Computed values

According to r2SCAN, the (100) facet of alpha-WB [I41/amd] (6.2 Å thick film) has a surface formation energy of 3.77 J/m2.

At the PET-OMat-S (machine-learned potential) level, the (11-20) facet of BaPdAg2 [R-3m] (9.3 Å thick film) shows a surface formation energy of 0.63 J/m2.

At the r2SCAN level, the (010) facet of La5YAs6 [C2/m] (19.3 Å thick film) shows a surface formation energy of 1.20 J/m2.

At the SevenNet-l3i5 (machine-learned potential) level, the (001) facet of La3PAs2 [Immm] (19.3 Å thick film) shows a surface formation energy of 1.00 J/m2.

At the PET-MAD-S 1.6 (machine-learned potential) level, the (100) facet of Ca2Pt2Pd2P3 [I-4m2] (6.1 Å thick film) shows a surface formation energy of 1.32 J/m2.

At the WC level, the (100) facet of Pb4SSe3 [P21/m] (8.6 Å thick film) (remark: doubtful: it includes the strain energy of another functional's geometry) shows a surface formation energy of 0.34 J/m2.

According to r2SCAN+rVV10, the (10-10) facet of BaRh2Sb [R-3m] (7.8 Å thick film) has a surface formation energy of 1.25 J/m2.

At the r2SCAN level, the (110) surface of CoNi2Sn4 [C2/m] (3.8 Å film) shows a surface formation energy of 1.02 J/m2.

According to vdW-DF, the (100) surface of ScNi2P2 [I4/mmm] (7.4 Å film) (remark: doubtful: it includes the strain energy of another functional's geometry) has a surface formation energy of 1.49 J/m2.

At the PBEsol level, the (001) facet of Ti5Nb2 [C2/c] (5.4 Å thick film) (remark: doubtful: the cells may differ in a second way, such as a distortion that only some of them made, so their differences needn't come from the stated change) shows a surface formation energy of 2.21 J/m2.

According to PET-OMat-S (machine-learned potential), the (001) facet of Zr2CoGe [P21/m] (6.9 Å thick film) has a surface formation energy of 1.53 J/m2.

At the SevenNet-l3i5 (machine-learned potential) level, the (11-20) facet of SrCa3Cu4 [P3m1] (10.4 Å thick film) shows a surface formation energy of 0.45 J/m2.

At the PBEsol level, the (10-10) surface of MgYAu2 [P63/mmc] (12.0 Å film) shows a surface formation energy of 1.51 J/m2.

At the LDA level, the (110) facet of SrMg2Bi2 [C2/m] (9.0 Å thick film) (remark: doubtful: it includes the strain energy of another functional's geometry) shows a surface formation energy of 0.49 J/m2.

At the PBEsol level, the (10-10) facet of Al3As2Sb [P63mc] (3.6 Å thick film) shows a surface formation energy of 0.56 J/m2.

At the r2SCAN+D3(BJ)-ATM+SOC level, the (100) facet of SrB2C2 [P4/mbm] (10.8 Å thick film) (remark: doubtful: it includes the strain energy of another functional's geometry) shows a surface formation energy of 2.02 J/m2.

At the PBEsol level, the (11-20) facet of FeCN2 [P63/mmc] (4.6 Å thick film) (remark: not the ground state) shows a surface formation energy of 0.50 J/m2.

According to HSE06, the (100) facet of RbMgMnCl6 [C2] (13.0 Å thick film) has a surface formation energy of 0.12 J/m2.

At the r2SCAN level, the (10-10) facet of Nb2Co3Ge [P63/mmc] (8.4 Å thick film) shows a surface formation energy of 2.89 J/m2.

At the optPBE-vdW level, the (010) facet of In3PSb2 [Cm] (6.7 Å thick film) (remark: doubtful: it includes the strain energy of another functional's geometry) shows a surface formation energy of 0.52 J/m2.

According to PBEsol, the (010) facet of Ba2GeNAs [P21/m] (8.4 Å thick film) has a surface formation energy of 0.47 J/m2.

At the r2SCAN level, the (110) facet of WTiO4 [Pmc21] (7.2 Å thick film) shows a surface formation energy of 0.60 J/m2.

At the MACE-MPA-0 (machine-learned potential) level, the (001) facet of Mg5Au6Ga [Immm] (6.9 Å thick film) shows a surface formation energy of 0.75 J/m2.

According to HSEsol, the (001) surface of Y5AuTe4 [I4/m] (6.1 Å film) (remark: doubtful: it includes the strain energy of another functional's geometry) has a surface formation energy of 0.60 J/m2.

At the MACE-MPA-0 (machine-learned potential) level, the (10-11) facet of Sc4HfN4 [R-3m] (8.2 Å thick film) shows a surface formation energy of 2.05 J/m2.

According to HSE06, the (11-20) surface of Ni2In2Bi [P3m1] (4.4 Å film) (remark: doubtful: it includes the strain energy of another functional's geometry) has a surface formation energy of 0.64 J/m2.

According to HSE06, the (11-20) surface of MgCd2ZnSe4 [P3m1] (10.5 Å film) has a surface formation energy of 0.30 J/m2.

According to rigid-ion Morse (force field), the (11-20) facet of MgO [P63mc] (8.1 Å thick film) has a surface formation energy of 1.26 J/m2. Experiment gives MgO (Fm-3m) a mean surface energy of 0.957 J/m² (surface free energy, from surface enthalpy and entropy, powder heat capacity calorimetry).

According to HSEsol, the (10-10) facet of Sc2Pd3Al [P-3m1] (11.7 Å thick film) (remark: doubtful: it includes the strain energy of another functional's geometry) has a surface formation energy of 1.64 J/m2.

According to HSE12, the (010) facet of γ-CsPbI3 [Pnma] (9.5 Å thick film) (remark: doubtful: it includes the strain energy of another functional's geometry) has a surface formation energy of 0.12 J/m2.

According to LDA, the (110) facet of RuNi2Cu [P4/mmm] (3.6 Å thick film) has a surface formation energy of 3.09 J/m2.

At the PBEsol level, the (001) facet of Au8In2Ge [Immm] (17.7 Å thick film) shows a surface formation energy of 1.00 J/m2.